Calculated properties

Task: estimate the r2SCAN+rVV10 result for the band of the Si-O stretch of OH bonded to Hf and Si (one mode per cell) at the reacting site after the step (O)2HfCl2* + H2O → (O)2HfCl(OH)* + HCl (earlier: HfCl4 binds at O-H and loses Cl as HCl, then the grafted group loses Cl as HCl to another O-H) on a-SiO2 (4.1 OH/nm²) (1.5 nm² surface cell) (remark: not checked against measurements; one small patch, and a learned potential made the glass; the product may have lower forms).
Answer: out-of-plane IR intensity per cell 33 km/mol